Simulation summary

r2SCAN+U gives orthorhombic Zn2WO4 (C222_1) a bulk modulus of 166 GPa.